Ge2SeS (space group P21/m) / r²SCAN+rVV10 / G 22 GPa / Young's modulus E 52 GPa
Ba3CaPd (space group Cm) / DFT-LDA / volume per atom 39.5 Å3/atom